DFT results

* C5H8Te3 [C2/c, monoclinic]: HSE06+D3 mean atomic volume 15.7 Å³/atom
* Pt3PdS8 [R-3m, rhombohedral]: BEEF-vdW mean atomic volume 21.9 Å³/atom
* PSF3 [Pmn21, orthorhombic], at 2 gigapascals: vdW-DF-cx directional harmonic mean hole mass ⟨1/mh*⟩⁻¹ 1.832 m_e
* BaRhIrSi2 [I-4m2, tetragonal]: r²SCAN electronic density of states near the Fermi level (within about 0.2 eV) 0.230 states/eV per atom
* CdHg2S2Se [R3m], -0.75% biaxial strain in the (0001) plane: WC mean atomic volume 26.3 Å³/atom
* MoPt2Se4Te2 [Cm, monoclinic]: BEEF-vdW (remark: doubtful: the average over energy may be far from the value at the Fermi level itself, and can even change the other way) electronic density of states near the Fermi level (within about 0.2 eV) 0.479 states/eV per atom
* MgY2Ag [P4mm, tetragonal]: AM05 electronic density of states near the Fermi level (within about 0.2 eV) 1.278 states/eV per atom, mean Fermi velocity ⟨vF⟩ 2.434 10⁵ m/s
* Rb4PtAs2 [R-3m, rhombohedral]: LDA mean atomic volume 35.8 Å³/atom
* ilmenite-type ZnTiO3 [R-3, rhombohedral], under uniaxial strain of -1% in the [0001] direction: r²SCAN average electron effective mass 3.19 m_e
* LaCuAuSn2 [I-4m2]: vdW-DF3-opt1 mean atomic volume 22.8 Å³/atom
* Cu2CdSiSe4 [I-42m, tetragonal]: M05 computed min. direct gap 2.474 eV
* Pd2Ni2GeTa [P4mm, tetragonal]: BEEF-vdW computed bandgap 0.00 eV
* Y6CoBiSb [P-6, hexagonal]: OFR2 (remark: doubtful: the average over energy may be far from the value at the Fermi level itself, and can even change the other way) electronic density of states near the Fermi level (within about 0.2 eV) 1.298 states/eV per atom
* KMoOsO6 [P-31c, trigonal]: CHGNet 0.3.0 (machine-learned potential) mean atomic volume 15.8 Å³/atom
* Sc3CuO [P4/mbm]: r²SCAN mean atomic volume 16.2 Å³/atom
* Si5Ge6C [Pm, monoclinic]: GFN1-xTB (tight binding) computed bandgap 0.00 eV
* Sc2S2Se [R3m, rhombohedral]: rev-vdW-DF2 B0 39 GPa
* spinel MgV2O4 [Fd-3m]: LAK (remark: not the ground state; doubtful: it includes the strain energy of another functional's geometry) formation enthalpy -2.86 eV atom⁻¹
* LaNiNb2O7F [P4/mmm]: MS-PBEl (remark: doubtful: it includes the strain energy of another functional's geometry) formation enthalpy -2.50 eV atom⁻¹
* CsAuHgSe2 [Cmme, orthorhombic], cell parameters taken from CsAuHgS2: r²SCAN θD^el 117.9 K
* Sc2GeS [P3m1, trigonal]: MACE-MPA-0 (machine-learned potential) lowest zone-center optical phonon frequency (negative if imaginary) 79.41 1/cm
* VTe [Cmcm]: PBE0-1/3 net magnetization 0.00 μ_B/atom
* Sc2AuAl [P4/mmm, tetragonal]: LDA electronic density of states near the Fermi level (within about 0.2 eV) 0.747 states/eV per atom, mean Fermi velocity ⟨vF⟩ 3.144 10⁵ m/s
* Mg3HfTi2Cu6 [Cmmm, orthorhombic]: r²SCAN mass density 6.582 g/cc, mean distance to the closest neighbouring atom 2.656 Å, cell length a 4.367 Å, unit-cell edge length b 13.11 Å, c 6.419 Å, average distance from the Cu site to the atoms in its nearest-neighbour shell 2.865 Å